Computed values

Q: What does r2SCAN+rVV10 give for BaCl4 (P-1, triclinic)?
A: The electron m* at 11° relative to [1−1−1] is 1.2 m_0, the electron m* at 4° relative to [01−1] is 18 m_0 and the electron m* at 20° relative to [111] is 46 m_0.

Task: estimate the r2SCAN+rVV10 result for C12H12Br2CdN4O6 (Fdd2, orthorhombic).
Answer: effective mass of electrons along the crystallographic c axis 7.4 m_0 and me*[100] 26 m_0

Task: estimate the r2SCAN+U result for Co2Sr2O5 (C2, monoclinic).
Answer: me*[010] 13 m_0, me* (4° from [001]) 24 m_0 and CB effective mass me* at 4° from the a* direction 44 m_0

Q: What does r2SCAN+U give for RuNiBi2O8 (Cmmm, orthorhombic)?
A: The effective mass of electrons along the crystallographic c axis is 0.97 m_0, the me*[010] is 1.2 m_0 and the me*[100] is 6.2 m_0.

Task: estimate the r2SCAN result for BaSrTcO4 (I4mm).
Answer: ab-plane effective electron mass 1.4 m_0 and effective mass of electrons along the crystallographic c axis 1.3 m_0

Q: What does r2SCAN+rVV10 give for KAuI4 (P21/c)?
A: The me*[010] is 0.30 m_0, the electron m* at 15° relative to [10−1] is 0.47 m_0 and the electron m* at 7° relative to [101] is 0.54 m_0.

Q: What does r2SCAN+U give for SrV2P4O14 (P-1, triclinic)?
A: The electron effective mass at 42° from c* is 12 m_0 and the CB effective mass me* at 20° from the a* direction is 21 m_0.

Task: estimate the r2SCAN+rVV10 result for CdAgCs2Cl5 (Cmc2_1, orthorhombic).
Answer: me*[100] 0.42 m_0, me*[010] 0.50 m_0 and effective mass of electrons along the crystallographic c axis 0.54 m_0